Q: What does LDA on rescaled PBEsol geometries give for a large single-layer 2D island on the (0001) terrace of Ti in P6$_{3}$/mmc, No. 194 (unreconstructed, Wulff shape at 0 K from the close-packed steps (A and B in turn) and the open step along [1-100]) (remark: the same calculation in r2SCAN+rVV10 missed its lab check)?
A: The ratio of maximum to minimum island width is 1.15, the proportion of the island's periphery along the close-packed A and B steps in alternation is 100 % and the total length of open steps running along [1$\bar{1}$00], normalised to the island perimeter is 0.0 %.